DFT results

Formula & Symmetry & Case & Functional & Highest power factor over relaxation time (with a coefficient of at least 100 microvolt per K, 900 K) [×10¹⁰ W/(m K² s)] \\
\hline
ordered Hg$_{0.2}$Cd$_{0.8}$Te & R3m & holes & HSE06 + SOC & 15 \\